When an O atom (bonded to 1 In, 1 Ga and 2 Zn at 1.98 to 2.15 Å) in melt-quenched amorphous InGaZnO4 (quench rate 270 K/ps) (defect-free, melt-quenched sample 6) is calculated with LAK on r²SCAN geometries (remark: such values missed their lab check; a learned potential made the glass), the quadrupole coupling C_Q of ¹⁷O is -2.71 MHz.